Computed values

NaGeBiTe3 (space group P3m1) was studied in rVV10 (remark: doubtful: it includes the strain energy of another functional's geometry), where its formation energy equals -0.37 eV per atom.
ZnAuNi2 (space group Pmmn) was studied in PBEsol, where its formation energy equals -0.11 eV per atom.